| Formula | Space group | System | Theory | Remark | Formation enthalpy [eV] |
|---|---|---|---|---|---|
| La8As5S3 | R-3m | neutral La interstitial, 32-atom cell, from the pure elements | hybrid DFT (HSE06) | doubtful: it includes the strain energy of another functional's geometry | 4.23 |
| Pt₉ZnIn₂ | No. 123 | neutral point defect Pt_{In}, 24-atom supercell, elemental reference states | DFT (r2SCAN) | - | 2.00 |